amorphous Na2Si2O5, one H2O molecule, at one cell's lowest site, centred 2.28 Å from the nearest atom of the undisturbed glass, closest contact H to O 1.58 Å by rev-vdW-DF2 on r²SCAN+rVV10 geometries (remark: not checked against measurements; a learned potential made the glass; bonds of the glass change; for the intact gas, which may also react with the glass) => energy of solution from the gas phase (negative if energetically favourable) -1.01 eV
antimony interstitial in amorphous Ti₃₇Al₂₇C₃₆, initially placed in the largest voids and relaxed, averaged over sites by DFT (r2SCAN) (remark: not checked against measurements; a learned potential made the glass; an estimate, as the glass settled further at some sites) => incorporation energy with respect to bulk Sb 1.12 eV
molybdenum interstitial in amorphous Ru₅₀Ti₅₀, initially placed in the largest voids and relaxed, averaged over sites by DFT (r2SCAN) (remark: not checked against measurements; a learned potential made the glass) => incorporation energy with respect to bulk Mo 0.93 eV
titanium disilicide in Cmcm, orthorhombic, Cd-for-Ti substitution, chemical potentials bounded by the elemental phases or spontaneous vacancy formation, competing compounds not considered by DFT (r2SCAN) (remark: not checked against measurements) => defect formation energy of dissolved Cd, Ti-rich chemical potentials, bulk Cd reference 5.18 eV, defect formation energy of dissolved Cd, Si-rich chemical potentials, bulk Cd reference 3.77 eV
titanium diboride in P6/mmm, hexagonal, Zn-for-B substitution, chemical potentials bounded by the elemental phases or spontaneous vacancy formation, competing compounds not considered by optB86b-vdW on r²SCAN geometries (remark: not checked against measurements; may not be converged with the cell's size) => defect formation energy of dissolved Zn, Ti-rich chemical potentials, bulk Zn reference 2.46 eV, defect formation energy of dissolved Zn, B-rich chemical potentials, bulk Zn reference 4.11 eV
amorphous TiSi2O6, one NH3 molecule, at one cell's lowest site, centred 2.26 Å from the nearest atom of the undisturbed glass, closest contact H to O 1.79 Å by r²SCAN on r²SCAN+rVV10 geometries (remark: not checked against measurements; a learned potential made the glass; bonds of the glass change) => energy of solution from the gas phase (negative if energetically favourable) -1.45 eV
Ta5N6 in P63/mcm, interstitial Sc by DFT (r2SCAN) (remark: not checked against measurements; the ideal crystal is unstable in this method) => E_sol(Sc) vs. bulk Sc -1.38 eV
nickel monoaluminide in Pm3̄m, cubic, vanadium-for-Al substitution, chemical potentials bounded by the elemental phases or spontaneous vacancy formation, competing compounds not considered by optB86b-vdW on r²SCAN geometries (remark: not checked against measurements) => defect formation energy of dissolved V, Ni-rich chemical potentials, bulk V reference -0.04 eV, defect formation energy of dissolved V, Al-rich chemical potentials, bulk V reference 1.03 eV
rhodium silicide in Pnma, orthorhombic, phosphorus trapped by the rhodium vacancy, 5 Rh and 3 Si neighbouring P, after migration of one Si from its own sublattice to that of Rh, energy to create the vacancy included, P supplied by P2 gas, Rh removed to a pure Rh reservoir by RPBE on rescaled r²SCAN geometries (remark: not checked against measurements) => solution energy without ZPE correction 2.26 eV, solution energy E_sol with r²SCAN ZPE 2.30 eV
molybdenum interstitial in amorphous La₂Si₂O₇, charge state q = +1, electron chemical potential at midgap, average over the cells' most stable sites by DFT (r2SCAN) (remark: not checked against measurements; a learned potential made the glass) => incorporation energy with respect to bulk Mo 2.73 eV, solution energy referenced to the isolated Mo atom -2.89 eV
AlN₂Ti in I4₁/amd, tetragonal, interstitial Ta, ordered alloy by PBEsol on r²SCAN geometries (remark: not checked against measurements; it pushes an atom of Al off its site) => E_sol(Ta) vs. bulk Ta 8.35 eV
zirconium disilicide in Cmcm, orthorhombic, Sc-for-Zr substitution, chemical potentials bounded by the elemental phases or spontaneous vacancy formation, competing compounds not considered by optB86b-vdW on r²SCAN geometries (remark: not checked against measurements) => defect formation energy of dissolved Sc, Zr-rich chemical potentials, bulk Sc reference 0.09 eV, defect formation energy of dissolved Sc, Si-rich chemical potentials, bulk Sc reference -1.92 eV
diniobium nitride in P3̄1m, trigonal, carbon trapped by the nitrogen vacancy, the lowest of the inequivalent N sites, C coordinated by 6 Nb, vacancy formation included, C supplied by CH₄ releasing H₂, removed N to the pure element by r²SCAN+rVV10 on rescaled r²SCAN geometries (remark: not checked against measurements) => solution energy without ZPE correction 2.45 eV, solution energy E_sol with r²SCAN ZPE 1.90 eV
platinum dialuminide in Fm3̄m, cubic, Na-for-Al substitution by DFT (r2SCAN) (remark: not checked against measurements) => Na impurity formation energy, referenced to bulk Na and bulk Al 1.93 eV
hafnium mononitride in Fm3̄m, cubic, In-for-N substitution by optB86b-vdW on r²SCAN geometries (remark: not checked against measurements) => In impurity formation energy, referenced to bulk In and N₂ 11.01 eV
molybdenum interstitial in amorphous Na₂Si₂O₅, charge state q = +1, electron chemical potential at midgap, average over the cells' most stable sites by PBEsol on r²SCAN geometries (remark: not checked against measurements; a learned potential made the glass) => incorporation energy with respect to bulk Mo 3.37 eV, solution energy referenced to the isolated Mo atom -3.75 eV
molybdenum disilicide in I4/mmm, tetragonal, Zr-for-Mo substitution, chemical potentials bounded by the elemental phases or spontaneous vacancy formation, competing compounds not considered by optB86b-vdW on r²SCAN geometries (remark: not checked against measurements; may not be converged with the cell's size) => defect formation energy of dissolved Zr, Mo-rich chemical potentials, bulk Zr reference 0.95 eV, defect formation energy of dissolved Zr, Si-rich chemical potentials, bulk Zr reference -0.42 eV
an extra Ru atom in amorphous GeSe, charge -1, Fermi level at mid-gap, mean over cells' lowest sites by r²SCAN+rVV10 on r²SCAN geometries (remark: not checked against measurements; a learned potential made the glass; charge or spin leaves the guest in some cells; an electronic state is unsure) => incorporation energy with respect to bulk Ru -0.41 eV, solution energy referenced to the isolated Ru atom -7.08 eV
a-ZrSiO₄, one Ar atom, at the minimum-energy site of one simulation cell, centre 1.95 Å from the closest atom of the guest-free glass, closest contact Ar···O = 2.77 Å by PBE0-D3(BJ) on r²SCAN+rVV10 geometries (remark: not checked against measurements; a learned potential made the glass; bonds of the glass change) => energy of solution from the gas phase (negative if energetically favourable) 0.39 eV
hafnium monocarbide in Fm3̄m, cubic, interstitial Ti by optB86b-vdW on r²SCAN geometries (remark: not checked against measurements) => E_sol(Ti) vs. bulk Ti 7.15 eV
potassium interstitial in amorphous Y₂Si₂O₇, charge state q = +1, electron chemical potential at midgap, average over the cells' most stable sites by DFT (r2SCAN) (remark: not checked against measurements; a learned potential made the glass; the glass settled further in some cells) => incorporation energy with respect to bulk K -2.03 eV, solution energy referenced to the isolated K atom -2.88 eV
AlMo₃ in Pm3̄n, cubic, Ta-for-Mo substitution, chemical potentials bounded by the elemental phases or spontaneous vacancy formation, competing compounds not considered by PBEsol on r²SCAN geometries (remark: not checked against measurements) => defect formation energy of dissolved Ta, Mo-rich chemical potentials, bulk Ta reference -0.10 eV, defect formation energy of dissolved Ta, Al-rich chemical potentials, bulk Ta reference -0.42 eV
palladium silicide in P6̄2m, hexagonal, interstitial W by RPBE on r²SCAN geometries (remark: not checked against measurements; a lower, disordered structure isn't counted; it pushes an atom of Pd off its site) => E_sol(W) vs. bulk W 2.54 eV
trinickel silicide in Pm3̄m, cubic, Pt-for-Si substitution by PBEsol on r²SCAN geometries (remark: not checked against measurements) => Pt impurity formation energy, referenced to bulk Pt and bulk Si 2.89 eV